First-principles data

ZrTa3NbN6 in P6322 / DFT (r2SCAN) / density: 10.79 g/cm³ / energy above competing phases: 11 meV/atom / cohesive energy: 7.33 eV/atom / states at Fermi level: 0.07 per eV per atom